Calculated properties

When tetragonal Zn2PI (#122) is calculated with the study of doping limits (r2SCAN, against HSE06's band edges), the p-type doping limit relative to the valence band maximum is 0.53 eV, the n-type Fermi-level limit below EC is 0.92 eV and the doping limit (lesser of n-type and p-type) is 0.53 eV.